monoclinic Pd2As2O7 [C2/c] was studied in r²SCAN shifted to the HSE06 gap, where its threshold energy for direct absorption of 1 per micrometer equals 2.91 eV, its calculated absorption onset energy minus bandgap equals 0.14 eV, its threshold energy for direct absorption of 10 per micrometer equals 3.04 eV, its direct absorption coefficient at 589 nm equals 0.00 per μm and its photovoltaic efficiency limit of a 0.5 μm film from direct optical transitions equals 5.5 %.
orthorhombic C5H5NO2 [P212121] was studied in r²SCAN+rVV10 shifted to the HSE06 gap, where its threshold energy for direct absorption of 1 per micrometer equals 4.73 eV, its calculated absorption onset energy minus bandgap equals 0.01 eV, its threshold energy for direct absorption of 10 per micrometer equals 4.74 eV, its direct absorption coefficient at 589 nm equals 0.00 per μm and its photovoltaic efficiency limit of a 0.5 μm film from direct optical transitions equals 0.0 %.
monoclinic LiScGe2O6 [P21/c] was studied in r²SCAN shifted to the HSE06 gap, where its threshold energy for direct absorption of 1 per micrometer equals 5.93 eV, its calculated absorption onset energy minus bandgap equals 0.24 eV, its threshold energy for direct absorption of 10 per micrometer equals 6.51 eV, its direct absorption coefficient at 589 nm equals 0.00 per μm and its photovoltaic efficiency limit of a 0.5 μm film from direct optical transitions equals 0.0 %.
orthorhombic Cs4V2O3S4 [Pnma] was studied in r²SCAN+rVV10 shifted to the HSE06 gap, where its threshold energy for direct absorption of 1 per micrometer equals 2.93 eV, its calculated absorption onset energy minus bandgap equals 0.13 eV, its threshold energy for direct absorption of 10 per micrometer equals 3.16 eV, its direct absorption coefficient at 589 nm equals 0.00 per μm and its photovoltaic efficiency limit of a 0.5 μm film from direct optical transitions equals 5.3 %.
Within r²SCAN shifted to the HSE06 gap, Na3BP2 [P21/c] is found to have a threshold energy for direct absorption of 1 per micrometer of 2.85 eV, a calculated absorption onset energy minus bandgap of 0.24 eV, a threshold energy for direct absorption of 10 per micrometer of 3.05 eV, a direct absorption coefficient at 589 nm of 0.00 per μm and a photovoltaic efficiency limit of a 0.5 μm film from direct optical transitions of 5.9 %.
monoclinic RbLiYCl5 [C2/c] was studied in r²SCAN+rVV10 shifted to the HSE06 gap, where its threshold energy for direct absorption of 1 per micrometer equals 6.45 eV, its calculated absorption onset energy minus bandgap equals 0.21 eV, its threshold energy for direct absorption of 10 per micrometer equals 6.65 eV, its direct absorption coefficient at 589 nm equals 0.00 per μm and its photovoltaic efficiency limit of a 0.5 μm film from direct optical transitions equals 0.0 %.
Na2Sr3CeO6 [C2/m] was studied in r²SCAN shifted to the HSE06 gap, where its threshold energy for direct absorption of 1 per micrometer equals 4.54 eV, its calculated absorption onset energy minus bandgap equals 0.33 eV, its threshold energy for direct absorption of 10 per micrometer equals 4.60 eV, its direct absorption coefficient at 589 nm equals 0.00 per μm and its photovoltaic efficiency limit of a 0.5 μm film from direct optical transitions equals 0.0 %.
Within r²SCAN+rVV10 shifted to the HSE06 gap, alpha-PbO2-type CaCl2 is found to have a threshold energy for direct absorption of 1 per micrometer of 7.38 eV, a calculated absorption onset energy minus bandgap of 0.21 eV, a threshold energy for direct absorption of 10 per micrometer of 7.66 eV, a direct absorption coefficient at 589 nm of 0.00 per μm and a photovoltaic efficiency limit of a 0.5 μm film from direct optical transitions of 0.0 %.
triclinic CsNa2TiCl6 [P1] was studied in r²SCAN+U+rVV10 shifted to the HSE06 gap, where its threshold energy for direct absorption of 1 per micrometer equals 2.96 eV, its calculated absorption onset energy minus bandgap equals 0.19 eV, its threshold energy for direct absorption of 10 per micrometer equals 5.01 eV, its direct absorption coefficient at 589 nm equals 0.00 per μm and its photovoltaic efficiency limit of a 0.5 μm film from direct optical transitions equals 1.5 %.
Within r²SCAN+rVV10 shifted to the HSE06 gap, Ba3CaS4 [Cmmm] is found to have a threshold energy for direct absorption of 1 per micrometer of 3.16 eV, a calculated absorption onset energy minus bandgap of 0.13 eV, a threshold energy for direct absorption of 10 per micrometer of 3.66 eV, a direct absorption coefficient at 589 nm of 0.00 per μm and a photovoltaic efficiency limit of a 0.5 μm film from direct optical transitions of 3.1 %.
orthorhombic ordered Ba0.75Ca0.25Se [Cmmm] was studied in r²SCAN+rVV10 shifted to the HSE06 gap, where its threshold energy for direct absorption of 1 per micrometer equals 2.97 eV, its calculated absorption onset energy minus bandgap equals 0.24 eV, its threshold energy for direct absorption of 10 per micrometer equals 3.39 eV, its direct absorption coefficient at 589 nm equals 0.00 per μm and its photovoltaic efficiency limit of a 0.5 μm film from direct optical transitions equals 5.0 %.
Within r²SCAN shifted to the HSE06 gap, monoclinic LiCa3Si2N5 [C2/c] is found to have a threshold energy for direct absorption of 1 per micrometer of 3.89 eV, a calculated absorption onset energy minus bandgap of 0.23 eV, a threshold energy for direct absorption of 10 per micrometer of 4.33 eV, a direct absorption coefficient at 589 nm of 0.00 per μm and a photovoltaic efficiency limit of a 0.5 μm film from direct optical transitions of 0.3 %.
Within r²SCAN+rVV10 shifted to the HSE06 gap, monoclinic SrN2Br2 [C2/m] is found to have a threshold energy for direct absorption of 1 per micrometer of 6.47 eV, a calculated absorption onset energy minus bandgap of 0.13 eV, a threshold energy for direct absorption of 10 per micrometer of 6.79 eV, a direct absorption coefficient at 589 nm of 0.00 per μm and a photovoltaic efficiency limit of a 0.5 μm film from direct optical transitions of 0.0 %.
tetragonal CsTl2Br2Cl [I4/mmm] was studied in r²SCAN shifted to the HSE06 gap with spin–orbit coupling, where its threshold energy for direct absorption of 1 per micrometer equals 3.23 eV, its calculated absorption onset energy minus bandgap equals 0.00 eV, its threshold energy for direct absorption of 10 per micrometer equals 3.66 eV, its direct absorption coefficient at 589 nm equals 0.00 per μm and its photovoltaic efficiency limit of a 0.5 μm film from direct optical transitions equals 2.7 %.
Within r²SCAN shifted to the HSE06 gap, AgBi2VO6 [R3] is found to have a threshold energy for direct absorption of 1 per micrometer of 2.77 eV, a calculated absorption onset energy minus bandgap of 0.11 eV, a threshold energy for direct absorption of 10 per micrometer of 2.80 eV, a direct absorption coefficient at 589 nm of 0.00 per μm and a photovoltaic efficiency limit of a 0.5 μm film from direct optical transitions of 7.2 %.
Within r²SCAN shifted to the HSE06 gap, triclinic K6Be8O11 [P-1] is found to have a threshold energy for direct absorption of 1 per micrometer of 5.61 eV, a calculated absorption onset energy minus bandgap of 0.39 eV, a threshold energy for direct absorption of 10 per micrometer of 7.09 eV, a direct absorption coefficient at 589 nm of 0.00 per μm and a photovoltaic efficiency limit of a 0.5 μm film from direct optical transitions of 0.0 %.
SrHoInCl6 [P-31c] was studied in r²SCAN+rVV10 shifted to the HSE06 gap (remark: 4f levels left out), where its threshold energy for direct absorption of 1 per micrometer equals 4.64 eV, its calculated absorption onset energy minus bandgap equals 0.13 eV, its threshold energy for direct absorption of 10 per micrometer equals 4.86 eV, its direct absorption coefficient at 589 nm equals 0.00 per μm and its photovoltaic efficiency limit of a 0.5 μm film from direct optical transitions equals 0.0 %.
Within r²SCAN+U shifted to the HSE06 gap, MnSnF4 [I41md] is found to have a threshold energy for direct absorption of 1 per micrometer of 4.72 eV, a calculated absorption onset energy minus bandgap of 0.10 eV, a threshold energy for direct absorption of 10 per micrometer of 4.76 eV, a direct absorption coefficient at 589 nm of 0.00 per μm and a photovoltaic efficiency limit of a 0.5 μm film from direct optical transitions of 0.0 %.
NaLi2InBr6 [R3] was studied in r²SCAN+rVV10 shifted to the HSE06 gap, where its threshold energy for direct absorption of 1 per micrometer equals 3.89 eV, its calculated absorption onset energy minus bandgap equals 0.03 eV, its threshold energy for direct absorption of 10 per micrometer equals 4.19 eV, its direct absorption coefficient at 589 nm equals 0.00 per μm and its photovoltaic efficiency limit of a 0.5 μm film from direct optical transitions equals 0.1 %.
Within r²SCAN+rVV10 shifted to the HSE06 gap, monoclinic C7H16ClNO4 [P21] is found to have a threshold energy for direct absorption of 1 per micrometer of 7.41 eV, a calculated absorption onset energy minus bandgap of 0.16 eV, a threshold energy for direct absorption of 10 per micrometer of 8.03 eV, a direct absorption coefficient at 589 nm of 0.00 per μm and a photovoltaic efficiency limit of a 0.5 μm film from direct optical transitions of 0.0 %.
monoclinic DyWO4Cl [C2/m] was studied in r²SCAN shifted to the HSE06 gap (remark: 4f levels left out), where its threshold energy for direct absorption of 1 per micrometer equals 5.15 eV, its calculated absorption onset energy minus bandgap equals 0.67 eV, its threshold energy for direct absorption of 10 per micrometer equals 5.82 eV, its direct absorption coefficient at 589 nm equals 0.00 per μm and its photovoltaic efficiency limit of a 0.5 μm film from direct optical transitions equals 0.0 %.
TlCeF5 [Immm] was studied in r²SCAN shifted to the HSE06 gap, where its threshold energy for direct absorption of 1 per micrometer equals 3.43 eV, its calculated absorption onset energy minus bandgap equals 0.26 eV, its threshold energy for direct absorption of 10 per micrometer equals 4.06 eV, its direct absorption coefficient at 589 nm equals 0.00 per μm and its photovoltaic efficiency limit of a 0.5 μm film from direct optical transitions equals 1.5 %.
Within r²SCAN+rVV10 shifted to the HSE06 gap, rhombohedral CaMgPBr [R-3m] is found to have a threshold energy for direct absorption of 1 per micrometer of 3.99 eV, a calculated absorption onset energy minus bandgap of 1.20 eV, a threshold energy for direct absorption of 10 per micrometer of 4.08 eV, a direct absorption coefficient at 589 nm of 0.00 per μm and a photovoltaic efficiency limit of a 0.5 μm film from direct optical transitions of 0.3 %.
Within r²SCAN+U shifted to the HSE06 gap, trigonal Ra3MnTa2O9 [P-3m1] is found to have a threshold energy for direct absorption of 1 per micrometer of 4.28 eV, a calculated absorption onset energy minus bandgap of 0.33 eV, a threshold energy for direct absorption of 10 per micrometer of 5.38 eV, a direct absorption coefficient at 589 nm of 0.00 per μm and a photovoltaic efficiency limit of a 0.5 μm film from direct optical transitions of 0.0 %.
Within r²SCAN shifted to the HSE06 gap, triclinic BaCuZn2F8 [P-1] is found to have a threshold energy for direct absorption of 1 per micrometer of 4.92 eV, a calculated absorption onset energy minus bandgap of 0.18 eV, a threshold energy for direct absorption of 10 per micrometer of 8.22 eV, a direct absorption coefficient at 589 nm of 0.00 per μm and a photovoltaic efficiency limit of a 0.5 μm film from direct optical transitions of 0.0 %.
rhombohedral Mg2Mn3O8 [R-3m] was studied in r²SCAN+U shifted to the HSE06 gap, where its threshold energy for direct absorption of 1 per micrometer equals 3.68 eV, its calculated absorption onset energy minus bandgap equals 0.09 eV, its threshold energy for direct absorption of 10 per micrometer equals 3.99 eV, its direct absorption coefficient at 589 nm equals 0.00 per μm and its photovoltaic efficiency limit of a 0.5 μm film from direct optical transitions equals 0.6 %.
orthorhombic MgB4O7 [Cmcm] was studied in r²SCAN shifted to the HSE06 gap, where its threshold energy for direct absorption of 1 per micrometer equals 9.56 eV, its calculated absorption onset energy minus bandgap equals 0.62 eV, its threshold energy for direct absorption of 10 per micrometer equals 10.05 eV, its direct absorption coefficient at 589 nm equals 0.00 per μm and its photovoltaic efficiency limit of a 0.5 μm film from direct optical transitions equals 0.0 %.
Within r²SCAN+rVV10 shifted to the HSE06 gap, monoclinic C18H13BrN2O2 [Pc] is found to have a threshold energy for direct absorption of 1 per micrometer of 2.76 eV, a calculated absorption onset energy minus bandgap of 0.10 eV, a threshold energy for direct absorption of 10 per micrometer of 2.85 eV, a direct absorption coefficient at 589 nm of 0.00 per μm and a photovoltaic efficiency limit of a 0.5 μm film from direct optical transitions of 7.3 %.
Within r²SCAN shifted to the HSE06 gap, trigonal NaSrScF6 [P-31c] is found to have a threshold energy for direct absorption of 1 per micrometer of 9.40 eV, a calculated absorption onset energy minus bandgap of 0.04 eV, a threshold energy for direct absorption of 10 per micrometer of 9.45 eV, a direct absorption coefficient at 589 nm of 0.00 per μm and a photovoltaic efficiency limit of a 0.5 μm film from direct optical transitions of 0.0 %.
Within r²SCAN shifted to the HSE06 gap, monoclinic Na2Si3O7·H2O [P21/c] is found to have a threshold energy for direct absorption of 1 per micrometer of 6.73 eV, a calculated absorption onset energy minus bandgap of 0.31 eV, a threshold energy for direct absorption of 10 per micrometer of 8.27 eV, a direct absorption coefficient at 589 nm of 0.00 per μm and a photovoltaic efficiency limit of a 0.5 μm film from direct optical transitions of 0.0 %.
monoclinic PuO2(O2)·4H2O [C2/c] was studied in r²SCAN+rVV10 shifted to the HSE06 gap, where its threshold energy for direct absorption of 1 per micrometer equals 2.87 eV, its calculated absorption onset energy minus bandgap equals 0.00 eV, its threshold energy for direct absorption of 10 per micrometer equals 2.89 eV, its direct absorption coefficient at 589 nm equals 0.00 per μm and its photovoltaic efficiency limit of a 0.5 μm film from direct optical transitions equals 5.7 %.
monoclinic Ca3Fe2Si4O14 [C2/c] was studied in r²SCAN+U shifted to the HSE06 gap, where its threshold energy for direct absorption of 1 per micrometer equals 3.34 eV, its calculated absorption onset energy minus bandgap equals 0.04 eV, its threshold energy for direct absorption of 10 per micrometer equals 3.51 eV, its direct absorption coefficient at 589 nm equals 0.00 per μm and its photovoltaic efficiency limit of a 0.5 μm film from direct optical transitions equals 1.9 %.